Formula, Space group, Case, lab value, Method, Remark, Result
Sn2Cd2SeTe3, Cmmm, lattice fixed to that of Sn2Ge2SeTe3, -, r²SCAN, -, average nearest-neighbour interatomic distance 3.016 Å; average nearest-neighbor distance at the 6-coordinate Cd site 3.046 Å
Ca3CoO, Pm-3m, 120° spiral magnetic order, -, PBEsol, -, average nearest-neighbour interatomic distance 2.531 Å
Ti2Co2Cu2PbAl, P-4m2, -, -, v2-sregTM, -, "near-Fermi-level density of states (DOS, window half-width ≈ 0.2 eV) 0.607 states/eV per atom"
BaIn2Te4, I422, -, -, r²SCAN, -, calculated E_gap 1.26 eV
SrZnF4, Cmcm, -, -, SOGGA, -, calculated E_gap 3.98 eV
CaWO4, I4_1/a, -, -, PBEsol, -, calculated E_gap 3.99 eV
Pb3CdTe4, R-3m, "(0001) biaxial strain, ε = -2.4%", -, HSE06, -, calculated direct band gap 1.252 eV; directionally averaged hole effective mass (harmonic mean) 0.238 m₀; strain energy 8.104 meV per atom; mean in-plane stress (negative in compression) -1.673 GPa
HgZn4Te5, R3m, -, -, PBEsol, -, CBM effective mass 0.05 m₀
YPd5Al2, I4/mmm, -, -, PBEsol, -, cell volume per atom 15.4 A^3/atom
CoNi5O8, F-43m, "+2% (111) biaxial strain, out-of-plane dimension fixed", -, HSE06, doubtful, total magnetic moment per atom 0.07 Bohr magnetons per atom
In2Al2PAs3, Cmm2, "(001) biaxial strain, ε = +3%", -, r²SCAN, -, strain energy 13.35 meV per atom; mean in-plane stress (negative in compression) 2.794 GPa
Y2GeC, P6_3/mmc, -, -, r²SCAN, -, formation enthalpy -0.63 eV per atom
Hf3Zr2N4, C2/m, "(001) biaxial strain, ε = +2.4%", -, WC, -, "near-Fermi-level density of states (DOS, window half-width ≈ 0.2 eV) 0.427 states/eV per atom"
Fr2KI3, P-3m1, P3m1 order with 17% unlike pairs, -, CAM-B3LYP, doubtful: it includes the strain energy of another functional's geometry, relative energy taking the P-3m1 atomic ordering with 33% unlike-species pairs as zero 0.148 meV per atom
CdLi4As2, R-3m, -, -, LDA, -, formation enthalpy -0.61 eV per atom
BiVF6, R-3, -, -, WC, doubtful: it relaxed to a cell whose proportions differ from the given one's by over 8%, cell volume per atom 14.8 A^3/atom
Na3Cu3As2Se2S6, P1, -, -, PBEsol, -, CBM effective mass 0.22 m₀
GeSi4C4Sn, I-4, -, -, r²SCAN, -, modulus of rigidity (Hill average) 133.8 GPa; aggregate Young's modulus Y (VRH) 316.3 GPa; elastic constant C11 312.9 GPa; elastic constant C12 76.24 GPa; elastic constant C13 104.2 GPa
YRu3AlSn, P-6m2, -, -, HISS, -, "near-Fermi-level density of states (DOS, window half-width ≈ 0.4 eV) 0.517 states/eV per atom"
Y3Sc3AsTe5, Cm, -, -, PBEsol, -, formation enthalpy -1.34 eV per atom
SrTeWO6, P3, -, -, PET-OMat-S (machine-learned potential), -, modulus of rigidity (Hill average) 28.10 GPa; aggregate Young's modulus Y (VRH) 72.44 GPa; elastic constant C11 132.3 GPa; elastic constant C12 71.14 GPa; elastic constant C13 30.93 GPa; elastic constant C33 55.84 GPa
AlB6N7, R3, -, -, PBEsol, -, CBM effective mass 0.80 m₀
FePt6Cu, P4/mmm, -, -, r²SCAN, -, formation enthalpy -0.23 eV per atom
MnFeCo2Ge2, Pmc2_1, -, -, PBEsol, -, formation enthalpy -0.18 eV per atom
Ta3C2, Cmcm, -, -, SevenNet-l3i5 (machine-learned potential), -, cell volume per atom 12.6 A^3/atom
La4WSe2S, Fmmm, -, -, r²SCAN, -, "near-Fermi-level density of states (DOS, window half-width ≈ 0.4 eV) 0.731 states/eV per atom"
Pt2In3, P-3m1, -3% uniaxial strain along [0001], -, vdW-DF3-opt2, -, "near-Fermi-level density of states (DOS, window half-width ≈ 0.2 eV) 0.255 states/eV per atom"
Zr4W, I4/m, on the lattice of Ta4W, -, WC, -, calculated E_gap 0.00 eV
RbKCu2F6, I422, external pressure of 4 GPa, -, HSE06, -, max. atomic spin moment m_s 0.865 μB
K4OBr2, I4/mmm, -, "a = 5.145, c = 16.527 Å (anti-K2NiF4 type)", r²SCAN, -, a-axis length 5.146 Å; unit-cell parameter c 16.52 Å; volumetric mass density 2.521 g/cc; average nearest-neighbour interatomic distance 2.781 Å; minimum distance from Br to its nearest neighbors 3.324 Å; first-shell Br bond distance (max.) 3.643 Å
FePd2Au, P4/mmm, parallel spin alignment, -, LDA, -, "near-Fermi-level density of states (DOS, window half-width ≈ 0.4 eV) 0.704 states/eV per atom; spin polarization around the Fermi energy -50.03 %; max. atomic spin moment m_s 2.889 μB"
Ca2CN2H2, P-3m1, -, -, r²SCAN, -, cell volume per atom 14.0 A^3/atom